Within DD-RSH-CAM, La replacing Ga in luzonite Ga3AlAs4 (ordered phase of the alloy) is found to have a distance from the La atom to its nearest neighbour, As (charge 0) of 2.82 Å and a displacement of the La atom from the lattice site (charge 0) of 0.36 Å.